Task: estimate the r2SCAN+rVV10 result for a hydrogen adatom on aluminum (100) (remark: not checked against measurements).
Answer: adatom adsorption energy, E_ads = E(slab+atom) − E(slab) − E(atom) -2.295 eV

Q: What does RPBE give for an adsorbed Pt monomer on compressively strained Cu(110) (3%, biaxial) (remark: the same calculation in r2SCAN+rVV10 missed its lab check on metal adatoms; the adatom is metastable, as it's lower once it enters or rearranges the surface)?
A: The adatom adsorption energy, E_ads = E(slab+atom) − E(slab) − E(atom) is -4.763 eV.